Simulation summary

According to rev-vdW-DF2, Pb3TeO6 in Cmcm (on the lattice of Pb3SeO6) has a mean electron mass of 0.54 m_e.

According to GW (G₀W₀@PBE), Al3Sb2As in P3m1 has a calculated smallest direct gap of 0.802 eV.